Formula  Space group  System  Theory  Result
lead tin mercury sulfide (Pb2Sn2HgS5)  Cm, #8  +1.5% isotropic strain within the (001) plane  DFT (PBEsol)  volume 25 Å³/atom
intermetallic Pt5Ag  P4/mmm, #123  -  MS-B86bl  density of states within about 0.2 eV of the Fermi level 1.354 states/eV per atom